First-principles data

MgRh4Ga3 (space group Cmmm)
functional: PET-OMAD-S (machine-learned potential)
enthalpy of formation: -0.73 eV atom⁻¹

GaNiPdTi (space group F4̄3m)
functional: LAK
cell volume per atom: 14.4 Å³ per atom